* baddeleyite-type HfO$_{2}$, rhodium interstitial, net spin 1 μB at charge +2 and 0 μB at charge +1: HSE06 (remark: the host also self-traps holes; such energies were too low in their lab check) vertical emission energy for radiative hole capture at charge state +1 1.30 eV, vertical optical ionization energy, hole to the valence band, initial charge state +2 3.19 eV
* Σ3 ATGB with boundary planes (11$\bar{1}$) and ($\bar{1}$$\bar{1}$5) and tilt axis [1$\bar{1}$0] in cubic rock-salt TiC: r2SCAN radius of the largest sphere that contains no nucleus 1.97 Å